Computed values

Task: estimate the WC result for a Sn_In center (next to 2 As, 1 P and 1 Sb) in In6SbAs2P3 in P31m, trigonal (1 of 18 replaced) (remark: doubtful: it includes the strain energy of another functional's geometry).
Answer: substitutional energy 0.61 eV

Q: What does DFT-LDA give for a two-dimensional structure of SnPtSe4 in P2/m, monoclinic (2 layers thick)?
A: The calculated min. direct gap is 1.115 eV.

Q: What does vdW-DF-cx give for TiNbO4 (100) in Cmmm, orthorhombic (6.6 Å slab)?
A: The density of electronic states g(E) within roughly 0.2 eV on either side of the Fermi level is 0.428 states/eV per atom.

Q: What does DFT (PBE) give for ordered In0.5Ga0.5ScO3 in Cm, monoclinic (remark: doubtful: it includes the strain energy of another functional's geometry)?
A: The formation energy is -2.51 eV per atom.

Q: What does HSE06 hybrid DFT give for ordered TiMo0.5W0.5CN in Pm, monoclinic?
A: The magnetic moment per atom is 0.25 Bohr magnetons per atom.

Task: estimate the PET-OMat-S (machine-learned potential) result for Mo2CoS4 (001) in C2/m, monoclinic (10.8 Å slab).
Answer: E_surf 1.62 J m⁻²

Q: What does MACE-MPA-0 (machine-learned potential) give for TaPbS2 (11-20) in P63/mmc, hexagonal (6.6 Å slab)?
A: The E_surf is 0.98 J m⁻².

Task: estimate the rVV10 result for orthorhombic ruthenium diboride (100) (5.7 Å slab) (remark: doubtful: it includes the strain energy of another functional's geometry).
Answer: E_surf 2.71 J m⁻²